tetragonal TlF (space group P4/nmm), (102) surface
functional: r2SCAN meta-GGA
surface energy: 0.1 J/m2

STe (space group P3221, #154), (10-10) surface
functional: r2SCAN+rVV10
ionization energy: 5.2 eV

(NH4)3KSn4F12 (space group P1), (010) surface
functional: r2SCAN meta-GGA
surface energy: 0.1 J/m2

Cl32IrRe7Se8Te8 (space group P1, #1)
functional: HSE06+D3
calculated band gap: 2.0 eV

FeNi2Rh (space group P4/mmm, #123), V_Fe⁰ center, Fe-rich regime
functional: r2SCAN meta-GGA
defect formation energy: 2.5 eV

CdHgSSe (space group I212121, #24)
functional: r2SCAN+rVV10
density: 6.53 g/cm³
energy above competing phases: 41 meV/atom
cohesive energy: 2.44 eV/atom

SrGa2Te4 (space group I422)
functional: r2SCAN+rVV10
energy of formation: -0.9 eV/atom

P2O5 (space group C2/c)
functional: G0W0@r2SCAN
least direct gap by G0W0 from r2SCAN: 8.43 eV
excess of the least direct gap over the band gap by G0W0 from r2SCAN: 0.07 eV